Computed values

compound	space group	method	result
Cs4Au3Br	Im-3m	GGA-PBE	mass per unit volume 5.93 g/cm^3; energy above the lowest-energy combination of other phases 14 meV per atom; crystal binding energy relative to isolated atoms 2.35 eV/atom
Y2FeC4	Ibam, no. 72	r2SCAN+rVV10	formation enthalpy -0.37 eV/atom
ZnHfTeO6	P312	r2SCANh	theoretical energy gap 4.49 eV
Bi2B4O6Se3	P-3, no. 147	r²SCAN	formation enthalpy -1.79 eV/atom